compound & space group & case & functional & remark & result \\
\hline
P & R$\bar{3}$m & - & LDA & - & density of states within about 0.2 eV of the Fermi level 0.148 states/eV per atom \\
Ag$_{5}$Ge (silver germanide) & Amm2 & - & rMS-RPBEl & - & density of states within about 0.2 eV of the Fermi level 0.307 states/eV per atom \\
CoAu2Ga2 & P3m1 & - & r2SCAN & - & density of states within about 0.2 eV of the Fermi level 0.445 states/eV per atom; spin polarisation near the Fermi level -30.85 %; largest spin moment on one atom 1.739 μB \\
Hf$_{6}$HgBi$_{2}$ intermetallic & P$\bar{6}$2m & with the lattice vectors of Hf$_{6}$ZnBi$_{2}$ & HSE06 & - & density of states within about 0.2 eV of the Fermi level 0.417 states/eV per atom \\
NiAgCu$_{2}$Al$_{6}$ intermetallic & P3m1 & - & HSE06 & - & density of states within about 0.2 eV of the Fermi level 0.232 states/eV per atom \\
Zr$_{3}$PtNiZnAl$_{3}$ & P$\bar{6}$ & - & LDA (VWN) & - & density of states within about 0.2 eV of the Fermi level 0.439 states/eV per atom \\
AuSbTe2 & Amm2 & - & PBEsol & - & density of states within about 0.2 eV of the Fermi level 0.396 states/eV per atom; mean Fermi velocity 8.992 10⁵ m/s \\
GeBiGaTe$_{4}$ & - & free-standing 2D crystal & WC & - & density of states within about 0.2 eV of the Fermi level 0.213 states/eV per atom \\
Ga$_{5}$As$_{2}$Bi$_{3}$ & I$\bar{4}$m2 & - & r2SCAN & - & density of states within about 0.2 eV of the Fermi level 0.042 states/eV per atom \\
W$_{2}$Ru intermetallic & P$\bar{3}$m1 & with the lattice vectors of V$_{2}$Ru & r2SCAN+rVV10 & - & density of states within about 0.2 eV of the Fermi level 0.859 states/eV per atom \\
CaRh3Ge2 & P6/mmm & -1% uniaxial strain along [0001] & r2SCAN & doubtful: the k-mesh, or the interpolation on it, may be too coarse & density of states within about 0.2 eV of the Fermi level 0.294 states/eV per atom \\
RaN$_{2}$ (radium nitride) & C2/c & - & TPSS & - & density of states within about 0.2 eV of the Fermi level 0.578 states/eV per atom \\
AgVS$_{2}$ (silver vanadium sulfide) & P6$_{3}$/mmc & - & LDA & - & density of states within about 0.2 eV of the Fermi level 0.467 states/eV per atom \\
Ni$_{5}$CuAl$_{4}$ intermetallic & P4/mmm & - & r2SCAN & doubtful & density of states within about 0.2 eV of the Fermi level 0.480 states/eV per atom \\
V2CrN & P63/mmc & on the lattice of Ti2CrN & optPBE-vdW & - & density of states within about 0.2 eV of the Fermi level 1.014 states/eV per atom; spin polarisation near the Fermi level -7.54 %; largest spin moment on one atom 2.395 μB \\
NbPt & Pmma & - & WC+SOC & - & density of states within about 0.2 eV of the Fermi level 0.863 states/eV per atom; mean Fermi velocity 3.925 10⁵ m/s \\